DFT results

WC+SOC predicts that a substitutional P impurity at the Si site (site 3 of 5) in SnSi₅ in P-3m1, #164 (10% P) has a density of states within about 0.4 eV of the Fermi level of 0.157 states/eV per atom. r2SCAN+rVV10 gives a substitutional Ru impurity at the Ir site in A15 Cr₃Ir (25% Ru) a density of states within about 0.4 eV of the Fermi level of 1.295 states/eV per atom. PBEsol gives a neutral vacant P site in SrSnP in P4/nmm, #129 (24-atom cell) a density of states within about 0.4 eV of the Fermi level of 0.256 states/eV per atom. LDA predicts that TiN in I4/mmm has a density of states within about 0.4 eV of the Fermi level of 0.420 states/eV per atom. PBEsol gives a neutral O interstitial in RuO2 in P42/mnm (24-atom cell) a density of states within about 0.4 eV of the Fermi level of 0.628 states/eV per atom. PBE gives a substitutional Si impurity at the N site (next to 4 Ga) in Ga₂AlN₂As in P3m1, #156 (1 in 8) a density of states within about 0.4 eV of the Fermi level of 0.112 states/eV per atom. PBE predicts that HfZr₂N₃ in P-3m1, #164 has a density of states within about 0.4 eV of the Fermi level of 0.313 states/eV per atom. PBE predicts that a substitutional Cl impurity at the S site in ScS (scandium monosulphide) in R-3m, #166 (under +3% of biaxial strain in the (111) plane, 1 in 16) has a density of states within about 0.4 eV of the Fermi level of 0.578 states/eV per atom. PBE gives HfTiN₂ in P-6m2, #187 a density of states within about 0.4 eV of the Fermi level of 0.274 states/eV per atom. LDA predicts that Pt₂GeSi in Pm, #6 has a density of states within about 0.4 eV of the Fermi level of 0.275 states/eV per atom. PBEsol gives Nb substituting for Ti (site 1 of 2) in Ti4Si3Ge in Pmmm (6.25% Nb) a density of states within about 0.4 eV of the Fermi level of 0.617 states/eV per atom. PBEsol gives a substitutional N impurity at the C site (next to 4 Si) in WSiC₂ in P3m1, #156 (1 in 16) a density of states within about 0.4 eV of the Fermi level of 0.350 states/eV per atom. PBE gives rock salt tantalum(IV) carbide in Fm-3m, #225 (remark: doubtful) a density of states within about 0.4 eV of the Fermi level of 0.299 states/eV per atom. LDA gives TaWMo2 in Fm-3m a density of states within about 0.4 eV of the Fermi level of 0.475 states/eV per atom. PBEsol predicts that LaFe₄Sb₁₂ in Im-3, #204 (remark: doubtful) has a density of states within about 0.4 eV of the Fermi level of 0.357 states/eV per atom and a spin polarisation near the Fermi level of -33.08 %. LDA predicts that CoNiSi₄ in R-3m, #166 has a density of states within about 0.4 eV of the Fermi level of 0.211 states/eV per atom.